Calculated properties

At the DFT-r2SCAN level, Ni2InSb in P21 (at 12 GPa) shows a calculated E_g of 0.0 eV.